First-principles data

Task: estimate the DD-PBE0 on HSE06 geometries result for a pair made of Al at the Hf position and Ta at the Hf position in ordered Hf0.5Zr0.5O2 in Pc (polar orthorhombic phase, Hf and Zr in alternate (001) planes, charge -1, spin 1/2, about C1 symmetry, nucleus: Ta with 7 O at 1.97 to 2.34 Å, part of the defect and with the most spin) (remark: transition-metal guests' couplings missed their lab check; much of the isotropic part may be the PAW potential's error; the PAW potential made test molecules' isotropic parts too large; the orbital term is left out, and may be large; the isotropic part lacks core polarization).
Answer: isotropic ¹⁸¹Ta hyperfine coupling a -533 MHz

Task: estimate the PBEsol on HSE06 geometries result for Ta at the Al position in wurtzite aluminum nitride (charge -1, spin 3/2, about Cs symmetry, nucleus: Ta with 5 N at 2.08 to 2.79 Å, part of the defect and with the most spin) (remark: transition-metal guests' couplings missed their lab check; sensitive to the k-mesh; much of the isotropic part may be the PAW potential's error; the PAW potential made test molecules' isotropic parts too large; rough, as it's sensitive to the k-mesh; the orbital term is left out, and may be large; the isotropic part lacks core polarization).
Answer: isotropic ¹⁸¹Ta hyperfine coupling a 18.9 MHz